Task: estimate the HSE06 result for the (100) surface of tetragonal BaIr$_4$In$_6$ (I-42m) (d$_{slab}$ = 10.5 Å).
Answer: calculated energy gap 0.0 eV

Q: What does r2SCAN give for hexagonal Hf$_4$ZnInC$_2$ (P-6m2)?
A: The calculated energy gap is 0.0 eV.

Q: What does HSE06 give for the (100) surface of tetragonal CaCo$_2$Si$_2$ (I4/mmm) (d$_{slab}$ = 11.5 Å)?
A: The calculated energy gap is 0.0 eV.

Task: estimate the HSE06 result for the (100) surface of MgPt2Ni (I4/mmm) (5.9 Å film).
Answer: calculated energy gap 0.0 eV

Task: estimate the vdW-DF-C09 result for rhombohedral Ti$_4$Bi$_3$Sb (R3).
Answer: calculated energy gap 0.0 eV

Task: estimate the MGGAC result for the (001) surface of tetragonal LiYF$_4$ (d$_{slab}$ = 8.0 Å).
Answer: calculated energy gap 8.2 eV
In the lab, bulk LiYF4 (I41/a) shows an optical gap of 10.5 eV (host band transition energy).

Q: What does BLYP give for the (010) surface of HfPdSb (Pnma) (10.9 Å film)?
A: The calculated energy gap is 0.0 eV.

Q: What does optB88-vdW give for the (100) surface of monoclinic V$_5$Ru$_2$ (C2/m) (d$_{slab}$ = 13.9 Å)?
A: The calculated energy gap is 0.0 eV.